DFT results

Ru(10-10) with one Ru atom 0.7 Å below the surface replaced by Mo was studied in rev-vdW-DF2 (remark: this method missed its lab check on pure metals), where its substitution energy of Mo for Ru relative to bulk Mo and bulk Ru equals -0.47 eV and its segregation energy relative to the equivalent site 4.6 Å below the surface (negative if this site is favored) equals -0.20 eV.
Within RPBE on rescaled rev-vdW-DF2 geometries, Cu(110) with one Cu atom 2.5 Å below the surface replaced by B (remark: the same calculation in rev-vdW-DF2 missed its lab check on pure metals) is found to have a formation energy of substitutional B at the Cu site relative to BH3(g) − 3/2 H2(g) and Cu(s) of 0.90 eV.
Si-doped ferromagnetic Ni(111) (one Ni site substituted, 4.0 Å below the surface) was studied in rev-vdW-DF2 (remark: this method missed its lab check on pure metals), where its substitution energy of Si for Ni relative to solid Si and ferromagnetic bulk Ni equals -1.55 eV.
W(100) with one W atom 3.1 Å below the surface replaced by Mg was studied in RPBE on rescaled rev-vdW-DF2 geometries (remark: the same calculation in rev-vdW-DF2 missed its lab check on pure metals), where its substitution energy of Mg for W relative to bulk Mg and bulk W equals 1.22 eV and its segregation energy relative to the equivalent site 4.6 Å below the surface (negative if this site is favored) equals -0.44 eV.
substitutional W at the Mo site 4.6 Å below the Mo/Si-terminated (110) surface of tetragonal MoSi2 was studied in BEEF-vdW on rescaled rev-vdW-DF2 geometries (remark: the same calculation in rev-vdW-DF2 missed its lab check on pure metals), where its substitution energy of W for Mo relative to bulk W and bulk Mo equals 0.45 eV.
Within RPBE on rescaled rev-vdW-DF2 geometries, the Ni_Mo defect 0.6 Å beneath the Si-terminated (110) surface of Mo3Si (remark: the same calculation in rev-vdW-DF2 missed its lab check on pure metals) is found to have a substitution energy relative to bulk Mo and ferromagnetic bulk Ni of 0.44 eV and a segregation energy relative to the equivalent site 4.1 Å below the surface (negative if this site is favored) of -0.65 eV.
Zr on Ta's site in amorphous Ta4N5 (mean over sites) was studied in r2SCAN meta-GGA (remark: not checked against measurements; a learned potential made the glass), where its substitutional defect formation energy (bulk Zr and bulk Ta reservoirs) equals -1.20 eV.
Within PBEsol on r2SCAN geometries, Al substituting for Ir in amorphous Ir45Ta55 (mean across local environments, one per site) (remark: not checked against measurements; a learned potential made the glass; only 2 sites gave a value) is found to have a substitutional defect formation energy (bulk Al and bulk Ir reservoirs) of 0.07 eV.
Ir substituting for one Ni atom at a depth of 1.7 Å in Ni/Si-terminated NiSi(111) (crystal axes b, a, c in order of increasing length) was studied in rev-vdW-DF2 (remark: this method missed its lab check on pure metals), where its substitution energy of Ir for Ni relative to solid Ir and ferromagnetic bulk Ni equals -0.37 eV and its segregation energy relative to the equivalent site 4.0 Å below the surface (negative if this site is favored) equals -0.11 eV.
Within RPBE on rescaled rev-vdW-DF2 geometries, a single C_Al defect 4.0 Å beneath the Al-terminated Al3Ti(110) surface (C moves off-site on relaxation) (remark: the same calculation in rev-vdW-DF2 missed its lab check on pure metals) is found to have a substitutional incorporation energy (C supplied by gaseous CH4 minus 2 H2, displaced Al going to crystalline Al) of 3.51 eV.
Within rev-vdW-DF2, one W solute atom at a top-plane substitutional site of the Rh(211) stepped surface (remark: this method missed its lab check on pure metals) is found to have a substitution energy of W for Rh relative to bulk W and bulk Rh of -0.07 eV and a segregation energy relative to the equivalent site 4.5 Å below the surface (negative if this site is favored) of 0.85 eV.
Sb in place of one Co atom 4.1 Å below the Al/Co-terminated CoAl(110) surface was studied in RPBE on rescaled rev-vdW-DF2 geometries (remark: the same calculation in rev-vdW-DF2 missed its lab check on pure metals), where its substitution energy of Sb for Co (Sb referenced to gas-phase SbH3 minus 3/2 H2, Co to ferromagnetic bulk Co) equals 3.34 eV.
Within BEEF-vdW on rescaled rev-vdW-DF2 geometries, a single Ti_Si defect 1.9 Å beneath the Si-terminated PtSi(011) surface (crystal axes b, a, c in order of increasing length) (remark: the same calculation in rev-vdW-DF2 missed its lab check on pure metals) is found to have a substitution energy of Ti for Si relative to bulk Ti and bulk Si of 0.40 eV and a segregation energy relative to the equivalent site 5.1 Å below the surface (negative if this site is favored) of 0.09 eV.
indium replacing one silicon atom in the topmost atomic plane of the cobalt/silicon-terminated (100) surface of CoSi was studied in RPBE on rescaled rev-vdW-DF2 geometries (remark: the same calculation in rev-vdW-DF2 missed its lab check on pure metals; the clean slab may be magnetic), where its formation energy of substitutional In at the Si site relative to InH3(g) − 3/2 H2(g) and Si(s) equals -0.96 eV.
Within rev-vdW-DF2, a single substitutional Ga impurity in the surface plane of Mo(100) (remark: this method missed its lab check on pure metals) is found to have a formation energy of substitutional Ga at the Mo site relative to GaH3(g) − 3/2 H2(g) and Mo(s) of -3.19 eV.
Within RPBE on rescaled rev-vdW-DF2 geometries, Al_Ru in RuSi(110) (CsCl type, Ru/Si termination, depth 2.2 Å) (remark: the same calculation in rev-vdW-DF2 missed its lab check on pure metals) is found to have a substitution energy of Al for Ru relative to bulk Al and bulk Ru of 1.56 eV and a segregation energy relative to the equivalent site 4.2 Å below the surface (negative if this site is favored) of -0.71 eV.
Pt in place of one Ni atom 0.7 Å below the Ni-terminated δ-Ni2Si(100) surface (axes b < a < c) was studied in RPBE on rescaled rev-vdW-DF2 geometries (remark: the same calculation in rev-vdW-DF2 missed its lab check on pure metals; the clean slab may be magnetic), where its substitution energy of Pt for Ni relative to solid Pt and ferromagnetic bulk Ni equals -0.52 eV.
Within BEEF-vdW on rescaled rev-vdW-DF2 geometries, Mg in place of one Co atom 0.7 Å below the Si-terminated CoSi2(111) surface (Mg relaxes off the site) (remark: the same calculation in rev-vdW-DF2 missed its lab check on pure metals; the thin clean slab is slightly more stable with its upper planes slid) is found to have a substitution energy of Mg for Co relative to solid Mg and ferromagnetic bulk Co of 1.18 eV.
Within r2SCAN+rVV10 on rescaled rev-vdW-DF2 geometries, the Ga_Nb defect 4.1 Å beneath the Si-terminated (10-12) surface of NbSi2 (remark: the same calculation in rev-vdW-DF2 missed its lab check on pure metals) is found to have a formation energy of substitutional Ga at the Nb site relative to GaH3(g) − 3/2 H2(g) and Nb(s) of 2.63 eV.
Within BEEF-vdW on rescaled rev-vdW-DF2 geometries, Zn in place of one Ir atom 2.2 Å below the stepped Ir(211) surface (remark: the same calculation in rev-vdW-DF2 missed its lab check on pure metals) is found to have a substitution energy of Zn for Ir relative to bulk Zn and bulk Ir of -0.43 eV and a segregation energy relative to the equivalent site 4.6 Å below the surface (negative if this site is favored) of -0.51 eV.
substitutional Cu on the Ta site 0.9 Å below the N-terminated ε-TaN(10-11) surface was studied in r2SCAN+rVV10 on rescaled rev-vdW-DF2 geometries (remark: the same calculation in rev-vdW-DF2 missed its lab check on pure metals), where its substitution energy of Cu for Ta relative to bulk Cu and bulk Ta equals 2.53 eV and its segregation energy relative to the equivalent site 3.3 Å below the surface (negative if this site is favored) equals -1.39 eV.
Within rev-vdW-DF2, Ag in place of one Si atom 3.1 Å below the Si-terminated C54-TiSi2(111) surface (axes a < b < c) (remark: this method missed its lab check on pure metals; the clean surface is partly reconstructed) is found to have a substitution energy of Ag for Si relative to bulk Ag and bulk Si of 1.69 eV and a segregation energy relative to the equivalent site 4.4 Å below the surface (negative if this site is favored) of -0.22 eV.
Within BEEF-vdW on rescaled rev-vdW-DF2 geometries, the IrAl(110) slab with one Hf atom substituted at the Ir site 4.4 Å below its Al/Ir-terminated surface (remark: the same calculation in rev-vdW-DF2 missed its lab check on pure metals) is found to have a substitution energy of Hf for Ir relative to bulk Hf and bulk Ir of 2.05 eV.
La substituting for Ti in amorphous TiN (mean across local environments, one per site) was studied in r2SCAN meta-GGA (remark: not checked against measurements; a learned potential made the glass), where its substitutional defect formation energy (bulk La and bulk Ti reservoirs) equals 1.78 eV.
Y substituting for Ta in amorphous Ru50Ta50 (mean across local environments, one per site) was studied in RPBE on r2SCAN geometries (remark: not checked against measurements; a learned potential made the glass; only 2 sites gave a value), where its substitutional defect formation energy (bulk Y and bulk Ta reservoirs) equals 0.77 eV.
the W_Ru defect 1.3 Å beneath the Al-terminated (100) surface of RuAl was studied in BEEF-vdW on rescaled rev-vdW-DF2 geometries (remark: the same calculation in rev-vdW-DF2 missed its lab check on pure metals), where its substitution energy of W for Ru relative to bulk W and bulk Ru equals 2.26 eV and its segregation energy relative to the equivalent site 4.3 Å below the surface (negative if this site is favored) equals 0.92 eV.
Within rev-vdW-DF2, a single Pt_Si defect 0.4 Å beneath the Si-terminated TaSi2(10-12) surface (remark: this method missed its lab check on pure metals) is found to have a substitution energy of Pt for Si relative to bulk Pt and bulk Si of 0.43 eV and a segregation energy relative to the equivalent site 4.2 Å below the surface (negative if this site is favored) of -0.48 eV.
Within PBEsol on r2SCAN geometries, Rh substituting for Zr in amorphous Cu50Zr50 (mean across local environments, one per site) (remark: not checked against measurements; a learned potential made the glass; only 1 site gave a value) is found to have a substitutional defect formation energy (bulk Rh and bulk Zr reservoirs) of -0.48 eV.
Si-terminated tetragonal WSi2(112) with B substituted for one first-layer Si atom (B moves off-site on relaxation) was studied in BEEF-vdW on rescaled rev-vdW-DF2 geometries (remark: the same calculation in rev-vdW-DF2 missed its lab check on pure metals), where its formation energy of substitutional B at the Si site relative to BH3(g) − 3/2 H2(g) and Si(s) equals -0.30 eV and its segregation energy relative to the equivalent site 4.4 Å below the surface (negative if this site is favored) equals -1.10 eV.
Within BEEF-vdW on rescaled rev-vdW-DF2 geometries, a single substitutional As impurity in the surface plane of Al(111) (remark: the same calculation in rev-vdW-DF2 missed its lab check on pure metals) is found to have a formation energy of substitutional As at the Al site relative to AsH3(g) − 3/2 H2(g) and Al(s) of -0.67 eV and a segregation energy relative to the equivalent site 4.7 Å below the surface (negative if this site is favored) of -0.55 eV.
the Mo_Ta defect 1.3 Å beneath the Al-terminated (110) surface of Al3Ta was studied in r2SCAN+rVV10 on rescaled rev-vdW-DF2 geometries (remark: the same calculation in rev-vdW-DF2 missed its lab check on pure metals), where its substitution energy of Mo for Ta relative to bulk Mo and bulk Ta equals 0.17 eV and its segregation energy relative to the equivalent site 4.0 Å below the surface (negative if this site is favored) equals 0.17 eV.
Within RPBE on rescaled rev-vdW-DF2 geometries, Sb substituting for one Al atom at a depth of 2.5 Å in Al/Sc-terminated Al3Sc(111) (remark: the same calculation in rev-vdW-DF2 missed its lab check on pure metals) is found to have a formation energy of substitutional Sb at the Al site relative to SbH3(g) − 3/2 H2(g) and Al(s) of -0.74 eV and a segregation energy relative to the equivalent site 4.9 Å below the surface (negative if this site is favored) of -0.25 eV.